Calculated properties

At the DFT-PBEsol level, rhombohedral AlSc2YN4 (R-3m) (ε_biax = +1.6% in the (10-10) plane) shows a minimum optical phonon frequency ω_min at the Γ point (imaginary modes negative) of 123.7 1/cm.
At the PET-MAD-S 1.6 (machine-learned potential) level, tetragonal BiBa2K2Sb (P-4m2) shows a minimum optical phonon frequency ω_min at the Γ point (imaginary modes negative) of 30.24 1/cm.